DFT results

4H-SiC, phosphorus-carbon pair (P_{C}–C_{i}), C k-site, spin moment 0 μB at q = +3, 1 μB at q = +2, not the ground-state structure at q = +3 but a metastable one by r2SCAN (remark: it has rearranged away from the named sites; the pair isn't bound at some charges; one charge would lose its carrier to a band) → configuration-coordinate difference ΔQ between the q = +3 and q = +2 equilibrium geometries 3.60 amu^½ Å, max. atomic displacement, +3/+2 0.77 angstrom
O vacancy near the interface of orthorhombic HfO2(100) on amorphous SiO2, within a-SiO2, 5.9 Å beyond interface 2, first shell of 2 Si by HSE06 (remark: one site in one model; this method missed its lab check; includes rebonding) → configuration-coordinate difference ΔQ between the +2 and 0 charge states 14.0 amu^½ Å
monoclinic HfO2 in P21/c, no. 14, carbon-tin pair (CO–SnHf), 3-fold Hf-coordinated O site, mean distance 2.08 Å, total magnetic moment 1 μB for q = +1 and 2 μB for q = 0 by HISS (remark: one charge is never the lowest (negative U); the spin is unsure) → configuration-coordinate difference ΔQ between the q = +1 and q = 0 equilibrium geometries 6.32 amu^½ Å, max. atomic displacement, +1/0 0.90 angstrom
Ga-vacancy defect near the interface of a pseudomorphically strained In0.5Ga0.5As epilayer on InP(001), 8.1 Å from interface 1 on the In0.5Ga0.5As side, site with 4 As neighbors by HSE06 (remark: one site in one model; one charge is only metastable; the defect moves or rebonds away from this site; not converged with the cell's size; this method missed its lab check; includes rebonding) → configuration-coordinate difference ΔQ between the +3 and +1 charge states 34.0 amu^½ Å